Simulation summary

Cu5 Ga9 Se16(0 0 1) surface [P4̄m2, #115] | r2SCAN meta-GGA | surface energy 0.38 J/m2
Rb1 Ru2 S2(0 0 1) surface [I4/mmm, #139] | r2SCAN meta-GGA | surface energy 0.37 J/m2
Ho1 Pd5 Si1(0 0 1) surface [P4/mmm, #123] | r2SCAN meta-GGA | surface energy 1.85 J/m2
Ag1 La3 N1(0 1 0) surface [Pnma, #62] | r2SCAN meta-GGA | surface energy 0.79 J/m2
Al4 Ir1 Pr1 Si2(1 0 2) surface [P4/mmm, #123] | r2SCAN meta-GGA | surface energy 1.03 J/m2
Bi1 In1 Sn1(2 0 3) surface [Pnma, #62] | r²SCAN+rVV10 | surface energy 0.43 J/m2
BaAl5 [P6/mmm], (10-10) surface | r²SCAN+rVV10 | surface energy 0.96 J/m2
As4 Cd1 Mg1 Sn2(1 0 3) surface [I4̄, #82] | r2SCAN meta-GGA | surface energy 0.69 J/m2
Cu2 Mn5 Nd1 O12(1 2 1) surface [Immm, #71] | r2SCAN meta-GGA | surface energy 1.46 J/m2
Ce2NiRh3 [R-3m], (0001) surface | r2SCAN meta-GGA | surface energy 1.58 J/m2
Ni3 Rh1 Sc4(0 1 0) surface [Pmmm, #47], spin polarization neglected | r2SCAN meta-GGA | surface energy 1.52 J/m2
Cu2 Li5 Ni3 O10(1 1 1) surface [P1̄, #2] | r2SCAN meta-GGA | surface energy 0.87 J/m2